Computed values

VMo₃ (space group P4/mmm); r2SCAN meta-GGA; formation enthalpy: -0.10 eV atom⁻¹
cubic GeV₄S₈; r2SCAN meta-GGA; formation enthalpy: -1.04 eV atom⁻¹
LaPtIn₄ (space group Cmcm); r2SCAN meta-GGA; net magnetic moment μ: 0.00 μB/atom
NiVO₃ (space group Cmcm); r2SCAN+U; mean atomic volume: 13.7 Å³/atom
ErPt₂B (space group P6₂22); r2SCAN meta-GGA; formation enthalpy: -1.12 eV atom⁻¹
MnAlN₂ (space group I-42d); r2SCAN meta-GGA; formation enthalpy: -0.92 eV atom⁻¹
Li2TaF7 (space group R3m); r2SCAN meta-GGA; formation enthalpy: -3.35 eV atom⁻¹
YNi₄As₂ (space group P4₂/mnm); r2SCAN meta-GGA; volumetric mass density: 8.10 g/cm³; formation energy with respect to competing phases: 4 meV atom⁻¹; cohesive energy (E_coh): 4.71 eV atom⁻¹; total DOS at the Fermi energy: 0.73 per eV per atom
Ac2Cu2O5 (space group Pbam); r2SCAN meta-GGA; mean atomic volume: 13.4 Å³/atom
BaTh₂FeAs₆ (space group P2₁/m); r2SCAN meta-GGA; formation enthalpy: -1.03 eV atom⁻¹
Ca3PN (space group Pnma); r2SCAN meta-GGA; net magnetic moment μ: 0.00 μB/atom
Rh₂CoSn (space group I4/mmm); r2SCAN meta-GGA; formation enthalpy: -0.27 eV atom⁻¹
WC-type zirconium monosulfide (space group P-6m2); DFT (PBE); volumetric mass density: 5.72 g/cm³; cohesive energy (E_coh): 6.29 eV atom⁻¹; total DOS at the Fermi energy: 0.09 per eV per atom
MnO (manganous oxide) (space group Cmc2₁); r2SCAN+U; volumetric mass density: 4.46 g/cm³ [measured: MnO (Fm-3m): density 5.43 g/cm³ (293 K)]
H4SeO3I2 (space group P1); r2SCAN+D4; net magnetic moment μ: 0.00 μB/atom
Ta₂OsB₂ (space group P4/mbm); DFT (PBE); formation enthalpy: -0.64 eV atom⁻¹
RbCd₄As₃ (space group R-3m); r2SCAN meta-GGA; formation enthalpy: -0.35 eV atom⁻¹
LaAu2Sn2 (space group P4/nmm); r2SCAN meta-GGA; volumetric mass density: 10.43 g/cm³; formation energy with respect to competing phases: -11 meV atom⁻¹; cohesive energy (E_coh): 4.12 eV atom⁻¹; total DOS at the Fermi energy: 0.40 per eV per atom
Ti₃Ni₇Al₅ (space group R3m); DFT (PBE); volumetric mass density: 5.73 g/cm³; formation energy with respect to competing phases: 38 meV atom⁻¹; cohesive energy (E_coh): 5.00 eV atom⁻¹; total DOS at the Fermi energy: 0.81 per eV per atom
Ag₂MnO₂ (space group C2/m); r2SCAN+rVV10; maximum atomic magnetic moment μ_max: 2.97 μ_B; magnetisation μ0M: 0.00 T; magnitude of the spin polarisation P at the Fermi energy: 0.0 %; energy advantage of parallel spin alignment over the best alternative arrangement: -53 meV per magnetic atom
KVF₃ (potassium vanadium trifluoride) (space group I4/mcm); r2SCAN+rVV10; volumetric mass density: 3.54 g/cm³; formation energy with respect to competing phases: -24 meV atom⁻¹; cohesive energy (E_coh): 4.83 eV atom⁻¹
BaCu₈P₄ (space group I4/m); DFT (PBE); formation enthalpy: -0.30 eV atom⁻¹
K₂Mn₅F₁₂ (space group R-3); r2SCAN+U; mean atomic volume: 13.5 Å³/atom
W2Ni3Si (space group R-3m); DFT (PBE); net magnetic moment μ: 0.00 μB/atom
Zr2ZnGa6 (space group Pmmm), no spin; DFT (PBE); shear modulus: 34 GPa; E-modulus: 90 GPa
NaRa₃Os₂O₉ (space group P-3m1); r2SCAN meta-GGA; volumetric mass density: 9.40 g/cm³; cohesive energy (E_coh): 5.26 eV atom⁻¹; total DOS at the Fermi energy: 0.578 per eV per atom
LiVMoO₆ (space group Cm); r2SCAN meta-GGA; net magnetic moment μ: 0.00 μB/atom
Rh5B2 (space group C2/c); r2SCAN meta-GGA; mean atomic volume: 11.7 Å³/atom
YH2BO4 (space group Fdd2); HSE06 hybrid DFT; calculated Eg^dir: 6.79 eV; volumetric mass density: 4.13 g/cm³; formation energy with respect to competing phases: 55 meV atom⁻¹
Mg₂Pt₂Zn (space group I4/mmm); r2SCAN meta-GGA; formation enthalpy: -0.64 eV atom⁻¹
NaLiGeO3 (space group C2); r2SCAN meta-GGA; volumetric mass density: 3.35 g/cm³; formation energy with respect to competing phases: 40 meV atom⁻¹; cohesive energy (E_coh): 4.51 eV atom⁻¹
NaBe₂(BO₃)F₂ (sodium beryllium borate fluoride) (space group R32); r2SCAN+rVV10; volumetric mass density: 2.70 g/cm³; formation energy with respect to competing phases: 18 meV atom⁻¹; cohesive energy (E_coh): 5.84 eV atom⁻¹